DFT results

When N on Se's site next to P on Se's site in 2H-WSe2 in P63/mmc (2H polytype, at the measured lattice, charge 0, C1 symmetry, local vibrational mode: the 3rd highest of 7) is calculated with r2SCAN meta-GGA, the vibrational frequency in the harmonic approximation is 567 1/cm and the ν̃_harm (¹⁴N → ¹⁵N at the defect's N) is 549 1/cm. When a C atom (in C6H5S; bonded to H and 2 C, and to Co of the surface; C-C 1.43 to 1.44 Å, C-surface Co 2.04 Å; one of 2 alike) of reacted PhSH (split into C6H5S (on Co) and H (on Co)) on adsorbate-free Co(0001) (coverage 1.19 per nm²) is calculated with r2SCAN ΔSCF on r2SCAN+rVV10 geometries (remark: not checked against measurements; other products may be lower), the core-level C 1s binding-energy shift (relative to C bonded to H and 2 C in gaseous PhSH, C-C 1.39 Å, the higher in binding energy of 2 such, after adding the adsorbate-free surface's work function) is -1.06 eV, the initial-state part of the C 1s shift (relative to C bonded to H and 2 C in gaseous PhSH, C-C 1.39 Å, the higher in binding energy of 2 such, after adding the adsorbate-free surface's work function) is 1.81 eV and the final-state (screening) part of the C 1s shift (relative to C bonded to H and 2 C in gaseous PhSH, C-C 1.39 Å, the higher in binding energy of 2 such, after adding the adsorbate-free surface's work function) is -2.87 eV. We ran r2SCAN+rVV10 on a bilayer of GaSe-type Ga2SSe (S-Ga-Ga-Se from the bottom) on H-MoTe2 with its upper layer shifted 5/6 of the cell's long diagonal from AbA AccA stacking (sites lettered from the bottom, anions in capitals, strained to a common lattice, AbA BaaB is at 1/3) (remark: not checked against measurements) and found that its energy relative to AbA BaaB stacking is 47.87 meV per unit cell, its interlayer distance between facing atomic planes is 3.773 Å and its ΔV (top vacuum − bottom vacuum) is 247.0 mV. When interstitial Ag in amorphous HfSiO₄ (charge 0, mean over cells) is calculated with r2SCAN meta-GGA (remark: not checked against measurements; a learned potential made the glass; charge or spin leaves the guest in some cells), the migration barrier over 10 Å from the lowest-energy site is 1.23 eV. When the reactant complex of the gas-phase abstraction Sc(N(CH3)2)3 + OH → Sc(CH3NCH2)(N(CH3)2)2 + H2O (doublet) is calculated with ωB97X-D3(BJ), the r(C–H) of the scissile bond is 1.10 Å, the Mayer bond index of the C-H bond that the reaction cleaves is 0.95, the r_O–H (bond formed during the reaction) is 2.88 Å and the bond order (Mayer) of the O–H bond formed on going from reactants to products is 0.00. We ran r2SCAN+rVV10 on a substrate-free ZrO₂ film with a thickness of 6 cation layers, cut parallel to the (001) plane of the polar Pca21 crystal (polar axis c, 1×2 cell, with 2 × (OH⁻ added on the positive face and H⁺ added on the negative face), doped with 1 Nb for Zr and 1 N for O per 53 Å² cell, dopants in the outermost cation layer at the polarization's negative face) (remark: not checked against measurements) and found that its mean doping-induced bond-vector change in cation layer 1 from the positive polar face is 0.00 Å, its mean doping-induced bond-vector change in cation layer 2 from the positive polar face is 0.00 Å, its mean doping-induced bond-vector change in cation layer 3 from the positive polar face is 0.01 Å, its mean doping-induced bond-vector change in cation layer 4 from the positive polar face is 0.01 Å, its mean doping-induced bond-vector change in cation layer 5 from the positive polar face is 0.05 Å and its mean doping-induced bond-vector change in cation layer 6 from the positive polar face is 0.12 Å. We ran r2SCAN meta-GGA on an O atom (bonded to 2 Ga and 1 Zn; to 2 Ga and 2 Zn without the defect; 2.78 Å from the defect) at an O vacancy (charge +2; the missing O was bonded to 2 Ga and 1 Zn; nearest metals Zn at 2.3 Å, Ga at 2.9 Å, Ga at 2.9 Å, Zn at 3.0 Å and Zn at 3.2 Å) in amorphous Ga-Zn oxide (Ga:Zn = 1:5) (remark: such values missed their lab check; a learned potential made the glass; includes a lasting rearrangement of the glass) and found that its ¹⁷O quadrupole coupling constant (C_Q) is 6.02 MHz and its η (EFG) is 0.27. When an In dopant on a Mo site in AlMo₃ in Pm3̄n (rich limits set by the pure elements or spontaneous vacancies, ignoring other compounds) is calculated with RPBE on r2SCAN geometries (remark: not checked against measurements), the solution energy of In under Mo-rich conditions, relative to bulk In is 2.43 eV and the solution energy of In under Al-rich conditions, relative to bulk In is 2.12 eV.